Simulation summary

| Compound | Symmetry | Case | Functional | Remark | Result |
|---|---|---|---|---|---|
| BaPdCdGa | R3m, #160 | +1% uniaxial strain along [0001] | DFT-HSE06 | without LO-TO splitting | ω_max(Γ) 161 cm^-1 |
| CsRbK2ZnSb2 | R3m | - | DFT (LDA) | - | stiffness matrix element C13 8.26 GPa; stiffness matrix element C33 33.90 GPa; stiffness matrix element C44 1.31 GPa; Poisson's ratio (Voigt–Reuss–Hill average) 0.373; longitudinal wave speed c_L in a polycrystal 2.409 km/s; transverse wave speed c_T in a polycrystalline solid 1.083 km/s |